gaseous InMe2(CH2SiMe3)⁺, doublet, cation of: dimethyl(trimethylsilylmethyl)indium by ωB97X-D3(BJ) → shortest In–C bond length (central atom to ligand) 2.100 Å, maximum centre-to-ligand In–C distance 2.465 Å, narrowest C–In–C angle 99 deg, largest C–In–C bond angle 159 deg